With transition-state theory on HSE06-D3(BJ)//r2SCAN+rVV10, we obtain for the reaction O-H* + Hf(NMe2)4 → O-Hf(NMe2)3* + HNMe2 (Hf(NMe2)4 = tetrakis(dimethylamido)hafnium) at a full inhibitor layer of (3-aminopropyl)triethoxysilane (bound by APTES + H* → SiC7H18NO2* + C2H6O; 1.4 per nm²) on amorphous SiO2 with 4.1 OH per nm² (1.45 nm² cell, gas at 10 Pa) (remark: not checked against measurements; from a constrained structure, not a true saddle; one patch of a glass that a learned potential made; the slab has a lower form; with estimated vibrations) a lg(r_net / s⁻¹) per site, competing pathways excluded, T = 150 °C of -0.9, a lg(r_net / s⁻¹) per site, competing pathways excluded, T = 250 °C of -1.3 and a lg(r_net / s⁻¹) per site, competing pathways excluded, T = 350 °C of -1.5.